zinc-blende AlP, at a pressure of 1.5 GPa by LDA => electron effective mass 0.31 m_e
CaAl2Se4 (I-4, No. 82) by PBEsol => electron effective mass 0.24 m_e
2H-AlN, -2.25% biaxial (0001) strain at constant perpendicular cell length by PBEsol => electron effective mass 0.32 m_e
anatase TiO2 (I41/amd), at 5 GPa by r2SCAN => electron effective mass 0.59 m_e [lab value: TiO2 (anatase, I41/amd) at ambient pressure: electron mass 1 m_e (approximate)]
ordered Si0.5Ge0.5O2 (Cmmm, No. 65) by PBE => electron effective mass 0.34 m_e
zinc-blende BP (F-43m) by PBEsol+D3(BJ) => electron effective mass 0.30 m_e [lab value: electron mass 0.67 m_e (zincblende, 300 K)]
β-SiC by PBE => electron effective mass 0.29 m_e [lab value: electron mass 0.31 m_e (zincblende)]
GaBP2 (P3m1, No. 156), (0001)-plane biaxial strain: +1.2% by LDA (remark: doubtful: the gap is so narrow that the bands may be inverted) => electron effective mass 0.33 m_e
wurtzite CdS (P63mc, No. 186), at a pressure of 4.5 GPa by PBE+D3 => electron effective mass 0.14 m_e [lab value: CdS (P63mc) at ambient pressure: electron mass 0.2 m_e (0 K)]
antifluorite Rb2Te (Fm-3m) by PBEsol => electron effective mass 0.29 m_e
ordered In0.5Al0.5P (P3m1, No. 156) by PBEsol => electron effective mass 0.39 m_e
BaAg2S2 (I4/mmm, No. 139) by r2SCAN => electron effective mass 0.22 m_e